We ran r2SCAN on manganese at the palladium position (Mn_Pd) in cubic Al2 Pd1 in Fm-3m, No. 225 (1 in 16) (remark: doubtful) and found that its density of states within about 0.4 eV of the Fermi level is 0.346 states/eV per atom and its net spin moment of the cell is 3.617 μB.
When the (11-20) surface of Cd3HgS2Se2 in R3m (8.4 Å film) is calculated with PBEsol, the ionization energy is 5.73 eV.
We ran PBEsol on lead at the aluminum position (Pb_Al) (next to 6 Al, 2 Cu and 6 Ni) in orthorhombic Al6 Co1 Cu2 Ni3 in Amm2, No. 38 (1 in 12) and found that its density of states within about 0.4 eV of the Fermi level is 0.376 states/eV per atom.
When Si substituting for Al in LuAlO3 in Imma (1 in 8) is calculated with r²SCAN+rVV10, the calculated widest gap near the Fermi level is 5.219 eV and the calculated gap between filled and empty levels is 0.000 eV.
We ran PBEsol on gallium at the copper position (Ga_Cu) (site 1 of 2) in kesterite-type Cu2ZnGeS4 (1 in 8) (remark: doubtful) and found that its substitution energy is 1.36 eV.
We ran LDA on neutral xenon at an interstitial site (Xe_i) in orthorhombic Ba1 O3 Pb1 in Imma, No. 74 (30-atom cell, from the pure elements) (remark: doubtful: it includes the strain energy of another functional's geometry) and found that its formation energy is 6.32 eV.
When Mn2Pt6Ni in Fmmm is calculated with HSE06 (remark: not the ground state), the net magnetic moment is 1.20 μB/atom.
We ran B3LYP on rhombohedral Cd3 Hg1 S7 Zn3 in R3m, No. 160 and found that its calculated widest gap near the Fermi level is 1.946 eV and its calculated gap between filled and empty levels is 1.946 eV.